First-principles data

Task: estimate the r2SCAN+rVV10 result for single-layer SnS with the SnS structure (biaxial strain ε = -4%, relaxation started from a polar configuration) (remark: not checked against measurements).
Answer: a_armchair 4.162 Å, lattice period along the zigzag axis 3.806 Å, thickness between the outermost atomic planes 3.14 Å, off-centre shift of the cations in the armchair direction 0.307 Å, 2D polarization (in-plane) 289 pC/m and cation effective charge over the full polar displacement 4.7 e

Task: estimate the r²SCAN result for an SnS-type monolayer of SnTe (at +1% biaxial strain, relaxed from a polar start) (remark: not checked against measurements).
Answer: a_armchair 4.736 Å, lattice period along the zigzag axis 4.550 Å, thickness between the outermost atomic planes 2.96 Å, off-centre shift of the cations in the armchair direction 0.333 Å, 2D polarization (in-plane) 284 pC/m and cation effective charge over the full polar displacement 5.7 e

Q: What does PBEsol give for an SnS-type monolayer of GeS (at +1% biaxial strain, relaxed from a polar start) (remark: not checked against measurements)?
A: The a_armchair is 4.072 Å, the lattice period along the zigzag axis is 3.774 Å, the thickness between the outermost atomic planes is 2.42 Å, the off-centre shift of the cations in the armchair direction is 0.377 Å, the 2D polarization (in-plane) is 371 pC/m and the cation effective charge over the full polar displacement is 4.7 e.